Cu₂NaNbS₄ (space group Ama2)
functional: HSE06
calculated E_gap: 2.70 eV

orthorhombic SiSr₂ (space group Pnma)
functional: DD-r2SCANH with spin-orbit coupling
calculated E_gap: 0.93 eV

CN₂Ti₆(1 1 0) surface (space group P4₂/mnm)
functional: r2SCAN
r2SCAN energy change on adsorption of NH₃ without dissociation: -1.24 eV

Ca₃O₃₂SnV₁₂ (space group P1)
functional: HSE06
volume per atom: 13.7 Å3/atom

Cl₆O₄Pr₃Ta (space group P6₃/m)
functional: r2SCAN+rVV10
volume per atom: 19.9 Å3/atom

Ba₂CoCu₂HoO₇ (space group Pmmm)
functional: r2SCAN+U
incompressibility: 121 GPa

Ba2CrMoO6 (space group Fm-3m)
functional: r2SCAN
remark: metallic, and in good metals electrons carry most of the heat
Debye sound velocity: 4.29 km/s
maximum sound velocity over all directions: 6.86 km/s
slowest speed of sound in any crystal direction: 3.67 km/s
Zac (polycrystalline): 45.6 MRayl
Cahill–Watson–Pohl κL,min at T = 300 K: 1.21 W/m-K

PdAl2 (space group Fm-3m), (111) surface
functional: r2SCAN
γ_surf: 1.25 J m-2

Cs₃HSe₂ (space group P2₁/c)
functional: r2SCAN+rVV10
incompressibility: 14 GPa

Fe₇Ni₅(2 0 1) surface (space group Cmmm)
functional: r2SCAN
work function Φ: 4.87 eV

CaCuSn₃(1 1 1) surface (space group Cmmm)
functional: r2SCAN
γ_surf: 0.61 J m-2

CeO₁₄Zr₆ (space group Pmm2)
functional: r2SCAN+rVV10
E_form: -3.76 eV atom⁻¹

IrO2 (space group Pa-3), (111) surface
functional: the study of adsorption in BEEF-vdW (on RPBE's structures)
BEEF-vdW ensemble uncertainty in the H adsorption energy: 0.16 eV
BEEF-vdW ensemble uncertainty in the S adsorption energy: 0.18 eV
Bayesian error estimate (BEEF-vdW) for the difference in hydrogen and sulfur adsorption energies: 0.15 eV

Ba₂FeNbO₆ (space group Fm3̄m)
functional: r2SCANh
calculated E_gap: 2.96 eV

CuGeZr(0 1 3) surface (space group Pnma)
functional: PBEsol
γ_surf: 1.91 J m-2

CGa₃N₃Si (space group Pm), nickel incorporated on the gallium sublattice
functional: the study of a defect (r2SCAN, against HSE06's band edges)
defect formation energy E_f (EF at midgap, most favorable chemical potentials): 3.81 eV

InCl3 (space group Cmcm), (110) surface
functional: r2SCAN
γ_surf: 0.07 J m-2

Au₃Pd₄Sn(1 1 0) surface (space group I4/mmm)
functional: RPA, on RPBE's structures
E_ads^RPA(OH): 0.46 eV

chalcopyrite AgAlS₂
functional: HSE06
minimum site-exchange energy of two unlike atoms: 2.19 eV

CdMg₂Se₃ (space group C2/m)
functional: r2SCAN+rVV10
shear modulus G: 42 GPa
E: 105 GPa

InMoTi₂(1 1 0) surface (space group P4/mmm), slab: large
functional: r2SCAN
oxygen adsorption energy calculated with the r²SCAN functional: -3.106 eV

Bi₂InSr(1 1 1) surface (space group P4/mmm)
functional: RPBE
remark: relaxed again to a volume 9% larger than its try's
CO adsorption energy (RPBE): -0.24 eV

BaCa₂O₈V₂ (space group R3̄)
functional: HSE06
calculated smallest direct band-gap energy Eg,dir: 5.44 eV

PbAu3O6 (space group C2/m)
functional: r2SCAN
shear modulus G: 30 GPa
E: 80 GPa